Simulation summary

We ran r2SCAN on a cubic CaNi4Sn(100) slab (space group F-43m, #216) (remark: on (100), N next to Ca and Ni, H to Ni) and found that its barrier to splitting adsorbed NH3 in r2SCAN is 0.73 eV, its transition-state energy for splitting NH3 in r2SCAN is -0.14 eV and its energy of NH3's fragments side by side in r2SCAN is -1.05 eV.

We ran r2SCAN on a tetragonal Y4GaTe3(110) slab (space group P4_122, #91) (remark: on (110), N next to Y, H to Ga and Y) and found that its barrier to splitting adsorbed NH3 in r2SCAN is 1.03 eV, its energy of NH3's fragments side by side in r2SCAN is -0.99 eV and its transition-state energy for splitting NH3 in r2SCAN is -0.07 eV.

When a tetragonal Y5SnTe4(001) slab (space group I4/m, #87) is calculated with r2SCAN (remark: on (001), N next to Y, H to Sn and Y), the barrier to splitting adsorbed NH3 in r2SCAN is 1.31 eV, the barrier to splitting gaseous NH3 in r2SCAN is 0.26 eV and the transition-state energy for splitting NH3 in r2SCAN is 0.26 eV.

When the (001) surface of Ba5Hg3O (space group P4/mmm) is calculated with r2SCAN (remark: on the second side of (001), next to Ba), the barrier to splitting adsorbed NH3 in r2SCAN is 1.01 eV, the barrier to splitting gaseous NH3 in r2SCAN is 0.49 eV and the transition-state energy for splitting NH3 in r2SCAN is 0.49 eV.